{"formula": "TlP2IO8", "sg": "No. 12", "xc": "r2SCAN shifted to the HSE06 gap", "onset of direct absorption at 1 per μm [eV]": 3.64, "calculated onset above band gap [eV]": 0.10, "onset of direct absorption at 10 per μm [eV]": 3.82, "direct absorption at 589 nm [per μm]": 0.00, "efficiency of an ideal solar cell 0.5 μm thick by direct absorption [%]": 0.7}
{"formula": "K2AlCl4F", "sg": "No. 123", "xc": "r2SCAN+rVV10 shifted to the HSE06 gap", "onset of direct absorption at 1 per μm [eV]": 6.85, "calculated onset above band gap [eV]": 0.57, "onset of direct absorption at 10 per μm [eV]": 8.33, "direct absorption at 589 nm [per μm]": 0.00, "efficiency of an ideal solar cell 0.5 μm thick by direct absorption [%]": 0.0}
{"formula": "Si2As2O7", "sg": "No. 2", "xc": "r2SCAN+rVV10 shifted to the HSE06 gap", "onset of direct absorption at 1 per μm [eV]": 6.19, "calculated onset above band gap [eV]": 0.18, "onset of direct absorption at 10 per μm [eV]": 6.67, "direct absorption at 589 nm [per μm]": 0.00, "efficiency of an ideal solar cell 0.5 μm thick by direct absorption [%]": 0.0}
{"formula": "C11H14BrNO2", "sg": "P-1", "xc": "r2SCAN+rVV10 shifted to the HSE06 gap", "onset of direct absorption at 1 per μm [eV]": 4.70, "calculated onset above band gap [eV]": 0.00, "onset of direct absorption at 10 per μm [eV]": 4.74, "direct absorption at 589 nm [per μm]": 0.00, "efficiency of an ideal solar cell 0.5 μm thick by direct absorption [%]": 0.0}
{"formula": "NaLi2AgS2", "sg": "Ibam", "xc": "r2SCAN shifted to the HSE06 gap", "onset of direct absorption at 1 per μm [eV]": 3.97, "calculated onset above band gap [eV]": 0.50, "onset of direct absorption at 10 per μm [eV]": 4.33, "direct absorption at 589 nm [per μm]": 0.00, "efficiency of an ideal solar cell 0.5 μm thick by direct absorption [%]": 0.2}
{"formula": "CsScP2SeS6", "sg": "No. 5", "xc": "r2SCAN+rVV10 shifted to the HSE06 gap", "onset of direct absorption at 1 per μm [eV]": 3.31, "calculated onset above band gap [eV]": 0.33, "onset of direct absorption at 10 per μm [eV]": 3.79, "direct absorption at 589 nm [per μm]": 0.00, "efficiency of an ideal solar cell 0.5 μm thick by direct absorption [%]": 2.4}
{"formula": "thallium silver vanadium oxide (TlAgV2O6)", "sg": "No. 15", "xc": "r2SCAN shifted to the HSE06 gap", "onset of direct absorption at 1 per μm [eV]": 3.61, "calculated onset above band gap [eV]": 0.04, "onset of direct absorption at 10 per μm [eV]": 3.65, "direct absorption at 589 nm [per μm]": 0.00, "efficiency of an ideal solar cell 0.5 μm thick by direct absorption [%]": 0.8}
{"formula": "barium strontium plutonium oxide (Ba2SrPuO6)", "sg": "No. 14", "xc": "r2SCAN shifted to the HSE06 gap", "onset of direct absorption at 1 per μm [eV]": 3.71, "calculated onset above band gap [eV]": 0.89, "onset of direct absorption at 10 per μm [eV]": 4.30, "direct absorption at 589 nm [per μm]": 0.00, "efficiency of an ideal solar cell 0.5 μm thick by direct absorption [%]": 1.7}
{"formula": "ordered Rb0.5Na0.5SrBr3", "sg": "No. 146", "xc": "r2SCAN+rVV10 shifted to the HSE06 gap", "onset of direct absorption at 1 per μm [eV]": 5.71, "calculated onset above band gap [eV]": 0.03, "onset of direct absorption at 10 per μm [eV]": 6.52, "direct absorption at 589 nm [per μm]": 0.00, "efficiency of an ideal solar cell 0.5 μm thick by direct absorption [%]": 0.0}
{"formula": "sodium beryllium tin fluoride (Na2BeSnF6)", "sg": "No. 1", "xc": "r2SCAN shifted to the HSE06 gap", "onset of direct absorption at 1 per μm [eV]": 6.06, "calculated onset above band gap [eV]": 0.44, "onset of direct absorption at 10 per μm [eV]": 6.16, "direct absorption at 589 nm [per μm]": 0.00, "efficiency of an ideal solar cell 0.5 μm thick by direct absorption [%]": 0.0}
{"formula": "sodium gallium thorium chloride (NaGaThCl6)", "sg": "No. 102", "xc": "r2SCAN+rVV10 shifted to the HSE06 gap", "onset of direct absorption at 1 per μm [eV]": 4.67, "calculated onset above band gap [eV]": 0.01, "onset of direct absorption at 10 per μm [eV]": 4.76, "direct absorption at 589 nm [per μm]": 0.00, "efficiency of an ideal solar cell 0.5 μm thick by direct absorption [%]": 0.0}
{"formula": "KCeMnWO6", "sg": "No. 160", "xc": "r2SCAN+U shifted to the HSE06 gap", "onset of direct absorption at 1 per μm [eV]": 3.01, "calculated onset above band gap [eV]": 0.05, "onset of direct absorption at 10 per μm [eV]": 3.46, "direct absorption at 589 nm [per μm]": 0.00, "efficiency of an ideal solar cell 0.5 μm thick by direct absorption [%]": 4.5}